TiNbAl<sub>6</sub> [P4/mmm] by r2SCAN (remark: doubtful: it includes the strain energy of another functional's geometry) => E<sub>f</sub> -0.5 eV atom⁻¹
Ge<sub>8</sub>STe<sub>7</sub> [Pmmm] by PET-OMAD-S (machine-learned potential) => E<sub>f</sub> -0.1 eV atom⁻¹
KLiVF6 [F-43m] by PET-OMat-S (machine-learned potential) => Hill-averaged shear modulus G<sub>H</sub> 9.48 GPa, Hill-averaged Young's modulus 26.15 GPa, C<sub>11</sub> 38.96 GPa, C<sub>12</sub> 34.39 GPa, C<sub>44</sub> 21.87 GPa, Poisson's ratio (Voigt–Reuss–Hill average) 0.379
Cd<sub>2</sub>ZnTe<sub>3</sub> [I-4m2] by Stillinger-Weber (force field) => bulk modulus B<sub>0</sub> 46 GPa